Simulation summary

TiAl3 (I4/mmm), interstitial He (He_i) diffusion, slowest axis ∥ [001]
functional: r2SCAN + harmonic transition-state theory
remark: not checked against measurements; most of the impurity would be trapped at vacancies, so a measured diffusivity would be lower
log10 of the diffusivity in m²/s (100 °C): -17.8
log10 of the diffusivity in m²/s (400 °C): -12.1
log10 of the diffusivity in m²/s (800 °C): -9.4
activation energy of diffusion (Arrhenius slope at 400 °C): 0.96 eV
log10 of the diffusion prefactor D0 in m²/s (400 °C): -4.9